Formula	System	Functional	Remark	Result
Ta(CH3O)5(NH2) on N-terminated ε-TaN(10-11)	-	r²SCAN+rVV10//rev-vdW-DF2	the same calculation in rev-vdW-DF2 missed its lab check; some starts fell apart, so it may be short-lived	formation energy (against Ta(s), CH4(g), H2O(g), NH3(g) and H2(g)) -2.81 eV
amorphous indium gallium zinc oxide with an atomic ratio of In:Ga:Zn = 2:3:1	O atom (bonded to 2 In, 1 Ga and 1 Zn at 1.88 to 2.51 Å), sample 4, generated by quenching, no defect introduced	r²SCAN with semicore states	such values missed their lab check; a learned potential made the glass	quadrupole coupling C_Q of ¹⁷O -4.67 MHz